Computed values

DFT-r2SCAN gives an O atom (bonded to 1 In and 2 Zn; 2.75 Å from the defect) at interstitial H (charge -1; as H on metal; nearest metals Zn at 1.6 Å, Zn at 2.0 Å, In at 2.7 Å, Ga at 2.8 Å and Zn at 3.1 Å) in amorphous InGaZnO₄ quenched at 270 K/ps (remark: such values missed their lab check; a learned potential made the glass; usually not the lowest form at this charge; includes a lasting rearrangement of the glass) a quadrupole coupling C_Q of ¹⁷O of 3.34 MHz and a field-gradient asymmetry η of 0.77.

r2SCAN with HSE06 band edges gives H on N's site in BN in F-43m (in the growth that favours it most, with chemical potentials relative to the elements of -0.71 eV for H and -2.63 eV for N) (remark: not checked against measurements) a formation energy with Fermi level at valence band top (charge +2) of -0.55 eV, a formation energy with Fermi level at valence band top (charge +1) of 2.63 eV, a formation energy with Fermi level at valence band top (charge 0) of 6.23 eV, a formation energy with Fermi level at valence band top (charge -1) of 11.06 eV, a formation energy with Fermi level at valence band top (charge -2) of 14.27 eV and a formation energy with Fermi level in mid gap of 5.24 eV.

scalar-relativistic r2SCAN gives an isolated Ga⁰–Re⁰ atom pair (lowest-energy spin-unrestricted solution found) (remark: spin-contaminated, so the true ground state's may differ) a net number of unpaired spins (2.2 Å apart) of 4.

PBEsol + Boltzmann transport with a constant mean free path gives Hf4CuSi4 in C2/m (r2SCAN structure, axes b < c < a) (remark: the same calculation in r2SCAN missed its lab check) an ordinary weak-field Hall coefficient at 295 K (negative if electron-like) (averaged over directions) of 6.47 ×10⁻¹⁰ m³/C.

harmonic transition-state theory on rev-vdW-DF2 predicts that the splitting of surface-bound SiHF into surface-bound SiF and one hydrogen adatom on the silicon/titanium-terminated (131) face of C54 TiSi₂ (a-axis shortest, c-axis longest) (remark: this method missed its lab check on barriers) has a log10 of the forward rate constant in s⁻¹ (200 °C) of 9.7, a log10 of the forward rate constant in s⁻¹ (300 °C) of 10.3, a log10 of the forward rate constant in s⁻¹ (400 °C) of 10.8 and a log10 of the backward rate constant in s⁻¹ (300 °C, per site at unit coverages) of 11.3.

ωB97M-V//ωB97X-D3(BJ) gives the gas-phase dissociation C5F10O⁺ → i-C3F7⁺ + CF3CO (parent molecule: perfluoro(3-methyl-2-butanone)) (remark: not checked against measurements) a dissociation energy at 0 K of 2.07 eV.

harmonic transition-state theory on r2SCAN+rVV10//rev-vdW-DF2 gives the reaction Al(C2H5)3* + TiCpCl3* → Al(C2H5)3Cl* + TiCpCl2* on Al-terminated γ-TiAl(110) (remark: the same calculation in rev-vdW-DF2 missed its lab check on barriers; the energy of spin polarization is rev-vdW-DF2's; may be too high, as its change with spin is borrowed; only an estimate, as no saddle converged; the slab's lower magnetic state isn't used) a log10 of the forward rate constant in s⁻¹ (200 °C, per site at unit coverages) of 6.3, a log10 of the forward rate constant in s⁻¹ (300 °C, per site at unit coverages) of 7.0, a log10 of the forward rate constant in s⁻¹ (400 °C, per site at unit coverages) of 7.6 and a log10 of the backward rate constant in s⁻¹ (300 °C, per site at unit coverages) of 0.3.

HSE06 ΔSCF predicts that a Si atom (bonded to 4 Si at 2.35 to 2.37 Å; 2.6 Å from the defect's centre; 8.7 Å into the Si from the interface) at interstitial H (charge -1; 8.8 Å into the Si from the interface) in a stack of SiO2 on Si(001) under 1.5% biaxial tension (remark: atoms' shifts narrowly missed their lab check; one small model of the interface; the frozen core made Si's shifts 12% too large in test molecules) has a core-level Si 2p binding-energy shift (relative to the mean line inside the Si without the defect) of -0.63 eV.

B2GP-PLYP-D3(BJ)//ωB97X-D3(BJ) predicts that the CoCl₂⁻ + O dissociation channel of electron attachment to an isolated CoOCl₂ molecule (remark: not checked against measurements; spin-contaminated) has a thermochemical threshold energy at 0 K of -1.66 eV.

B2GP-PLYP-D3(BJ)//ωB97X-D3(BJ) predicts that the gas-phase dissociative ionization e⁻ + ZnMe(SiMe3) → Zn(SiMe3)⁺ + CH3 + 2 e⁻ (remark: not checked against measurements) has a thermochemical threshold energy at 0 K of 8.75 eV.

r2SCAN ΔSCF on r2SCAN+rVV10 geometries gives a C atom (bonded to 3 H and Al; C-Al 1.95 Å) of intact adsorbed AlMe2(OiPr) on dried amorphous SiO₂ substrate with exposed, strained silicon sites and 1.4 × 10¹⁴ free OH groups per cm² (adsorption density 0.69 nm⁻²) (remark: not checked against measurements; one small patch, and a learned potential made the glass; the surface is metastable, as it has a lower form; at best metastable, as a reacted form is lower) a core-level C 1s binding-energy shift (relative to C bonded to 3 H and Al in gaseous AlMe2(OiPr)) of -0.04 eV, an initial-state part of the C 1s shift (relative to C bonded to 3 H and Al in gaseous AlMe2(OiPr)) of 0.57 eV and a final-state (screening) part of the C 1s shift (relative to C bonded to 3 H and Al in gaseous AlMe2(OiPr)) of -0.61 eV.

ωB97M-V//ωB97X-D3(BJ) gives gaseous InF3 (name: indium trifluoride) (remark: not checked against measurements) a vertical ionization energy of 14.07 eV, an adiabatic ionization energy of 12.93 eV, a vertical electron affinity of 1.36 eV, an adiabatic electron affinity of 2.47 eV and an anion vertical detachment energy of 3.55 eV.

DFT-PBEsol predicts that an Al cluster of 2 atoms on the Si(111) surface, each top Si site bearing a single CH₃ (before reaction with the surface) (remark: the same calculation in r2SCAN+rVV10 missed its lab check) has an energy of the heaped or upright form less the flat-lying form of 0.16 eV.

HSE06 on r2SCAN geometries gives an In atom (with a share of the trapped electrons; neighbours O at 2.14, 2.19, 2.31 and 2.36 Å; nearest metal In at 2.84 Å; 1.7 Å from the defect) at an O vacancy (charge 0; the missing O was bonded to 2 In and 1 Ga; nearest metals In at 1.7 Å, In at 1.7 Å, Ga at 2.6 Å, Ga at 3.1 Å and Ga at 3.3 Å) in amorphous indium-gallium oxide (2:1 In:Ga) (remark: such values missed their lab check, which had only other elements; a learned potential made the glass; it may ionize in a larger cell) a quadrupole coupling C_Q of ¹¹⁵In of -321 MHz and a field-gradient asymmetry η of 0.27.

HSE06-D3(BJ)//r2SCAN+rVV10 gives the reaction OH* + imidazole → N2C3H3* + H2O on amorphous HfO₂ surface bearing 6.7 OH groups per nm² (slab cell with a surface area of 1.19 nm²) (remark: r2SCAN+rVV10 missed its lab check on barriers; one patch of a glass that a learned potential made) an activation barrier (from the adsorbed state) of 0.70 eV and a transition-state energy (relative to the separated reactants) of -0.87 eV.

DFT-HSE06 gives a La-on-Ge substitution in cristobalite-like GeSe₂ in I-42d (remark: less sure for a partly filled d or f shell; a charge may not be stable; the host's gap may be too narrow; not checked against measurements) a transition level above valence band (+1/0) of 0.77 eV, a transition level below conduction band (+1/0) of 1.70 eV, a transition level above valence band (0/-1) of 0.83 eV and a transition level below conduction band (0/-1) of 1.65 eV.

binary-encounter-Bethe (BEB) theory on Hartree-Fock orbitals with an ωB97M-V threshold gives gaseous SiH(NEt2)2 (name: bis(diethylamido)hydridosilicon) (remark: not checked against measurements) an electron-impact ionization rate coefficient (Maxwellian electrons, kT = 2 eV) of 1.2e-15 m³/s, an electron-impact ionization rate coefficient (Maxwellian electrons, kT = 3 eV) of 6.8e-15 m³/s, an electron-impact ionization rate coefficient (Maxwellian electrons, kT = 5 eV) of 3.8e-14 m³/s and an electron-impact ionization rate coefficient (Maxwellian electrons, kT = 10 eV) of 2e-13 m³/s.

DFT-HSE06 predicts that an adatom of H on free-standing monolayer GeSe (puckered) (remark: such sites, shapes and spins missed their lab check) has a net spin moment (charge +1) of 0.0 μB, a distance from the H atom to its nearest neighbour, Ge (charge +1) of 1.52 Å, a height of the H atom above the sheet's outer atomic plane (charge +1) of 0.84 Å, a Bader charge of the H atom (charge +1) of -0.26 e, a net spin moment (charge 0) of 1 μB and a distance from the H atom to its nearest neighbour, Ge (charge 0) of 1.55 Å.

r2SCAN+rVV10//rev-vdW-DF2 predicts that breakdown of CH₃C already adsorbed on Si-terminated CoSi₂(111) into CH₃* and adsorbed C (remark: not checked against measurements; the surface itself rearranges) has a reaction energy (each species adsorbed separately) of 0.49 eV.

RPBE//rev-vdW-DF2 predicts that the reaction OH* → H* + O* on Al-terminated RuAl(100) precovered with 20.5 O per nm² (1.07 nm² cell) (remark: not checked against measurements; the surface itself rearranges; the layer rearranges into a higher form than its reference, and a lower one may exist; an adsorbed state may be short-lived; the layer has a lower arrangement that the search missed; may include a further rebuilding of the surface) has a reaction energy (each species adsorbed separately) of 0.61 eV.

RPBE ΔSCF on r2SCAN+rVV10 geometries predicts that a surface Ta atom (bonded to 5 N and H, and to C of the adsorbate; 0.7 Å below the adsorbate-free surface's top heavy atom) beside intact adsorbed SiMe2(NMe2)2 on clean, distorted cubic TaN(100) surface (adsorption density 0.65 nm⁻²) (remark: its lab check passed, but had no case like this; the thin slab distorts; the surface is metastable, as it has a lower form; partly dissociated, with a bond stretched by over 18%; the slab is probably too thin, so it may be 0.4 eV off) has a core-level Ta 4f7/2 binding-energy shift (relative to the substrate's own line) of -0.22 eV.

ωB97M-V/SMD//B3LYP-D4 with no outer waters and a literature proton hydration energy predicts that the reaction [Ce(OH)(H₂O)₇]²⁺ ⇌ [Ce(OH)₂(H₂O)₅]⁺ + H₂O + H⁺ in aqueous solution (remark: this method missed its lab check; the method's mean absolute error on like measurements is 4.1 log units) has a pKa at 25 °C of 9.2 and a standard Gibbs energy of reaction at 25 °C of 52.3 kJ/mol.

DFT-HSE06 gives a Ta-on-Y substitution in Al₃YN₄ in Cm (alloy with ordered site occupancies) a highest stable charge of 2 e and a lowest stable charge of 0.00 e.

B2GP-PLYP-D3(BJ)//ωB97X-D3(BJ) predicts that the gas-phase dissociative ionization e⁻ + AlEtCl2 → AlCl2 + C2H5⁺ + 2 e⁻ (remark: not checked against measurements) has a thermochemical threshold energy at 0 K of 11.36 eV.